Calculations on a free-standing (100) slab of tetragonal (P42/nmc) Hf0.5Zr0.5O2 with 8 cation layers (indices defined for lattice constants 3.6, 3.6, 5.2 Å, hafnium and zirconium occupying alternate planes, double-sided adsorption with 5 H2O per side in a 37 Å² cell) with one-shot HSE06 on r²SCAN+rVV10 orbitals and geometries (remark: not checked against measurements; it may have no barrier to the lower form; some molecules are loosely bound and turn easily; sensitive to the arrangement of H; only metastable; the k-mesh can miss a band edge) yield an E_vac − E_CBM(bulk) averaged over both faces of 0.70 eV.